First-principles data

At the r²SCAN+D4 level, Heusler Mn2VGa (space group Fm-3m) shows a magnetization M of 1.10 μB per atom. In the lab, it shows a saturation moment per atom of 0.415 μB (L2_1). At the rev-vdW-DF2 level, C15 ZrMo2 shows a magnetization M of 0.00 μB per atom.